Task: estimate the ωB97M-V/SMD//B3LYP-D4 with no outer waters result for [Au(C2H5NO2)(OH)(H2O)2]2+ in water (square planar, singlet, ligand bound by 1 amine N, protonated at carboxyl O; ligand, in any protonation state: glycinate).
Answer: Au-N(amine) bond order (Wiberg) 0.51, Au–OH Wiberg bond index 0.63, lowest Au–OH2 Wiberg bond index 0.27 and largest Au–water Wiberg bond order 0.29

Task: estimate the ωB97M-V/SMD//B3LYP-D4 with no outer waters result for aqueous [Au(NH2OH)(H2O)]⁺ (linear, singlet, ligand bound by 1 amine N, protonated at O on N; ligand, in any protonation state: hydroxylamine).
Answer: Au-N(amine) bond order (Wiberg) 0.45 and Au–OH2 Wiberg bond index 0.29